First-principles data

## SnSi$_4$C$_3$Ge$_2$ (R3m)
r²SCAN+rVV10 results
volume per atom: 14.8 Å3/atom

## ordered FeS$_{0.5}$Se$_{0.5}$ (P4/nmm), biaxially strained by -3% in the (001) plane
rev-vdW-DF2 results
remark: doubtful
length of lattice vector a: 3.492 Å
length of lattice vector c: 10.77 Å
mass per unit volume: 5.630 g cm⁻³
average nearest-neighbor distance ⟨d$_{NN}$⟩: 2.227 Å
shortest S–X distance (X in the first shell): 2.159 Å
maximum distance from S to its first-shell neighbors: 2.159 Å